Simulation summary

We ran r2SCAN+rVV10 on Ta(NtBu)(NEt2)3 adsorbed on hydroxylated α-Al2O3(0001), with 15.3 bridging OH per nm² (adsorbed as the whole molecule, 0.73 per square nanometre) and found that its smallest interatomic distance between non-bonded adsorbate C and surface H atoms is 2.41 Å and its largest Ta-N bond length change upon adsorption is -0.013 Å.